{"compound": "KCu3F8", "space_group": "C2/m", "method": "r2SCAN meta-GGA", "average volume per atom [Å³/atom]": 12.5}
{"compound": "CrNiRh2", "space_group": "Pmmm", "method": "r2SCAN meta-GGA", "EFG Vzz (Cr) [×10²¹ V/m²]": 2.16, "EFG asymmetry parameter η at the Cr site": 0.87, "abs(CQ) for Cr [MHz]": 7.84, "maximum chromium nuclear quadrupole resonance (NQR) frequency [MHz]": 4.39, "EFG Vzz (Ni) [×10²¹ V/m²]": 2.96, "EFG asymmetry parameter η at the Ni site": 0.30}